Calculated properties

At the r2SCAN level, LiEu2CN2I3 (Fd-3m) shows a field gradient Vzz (Li) of 0.006 ×10²¹ V/m², a field gradient's asymmetry (Li) of 0.00, a quadrupole coupling size (Li) of 0.0056 MHz, a highest NQR line (Li) of 0.0028 MHz, a field gradient Vzz (Eu) of -6.38 ×10²¹ V/m² and a field gradient's asymmetry (Eu) of 0.00.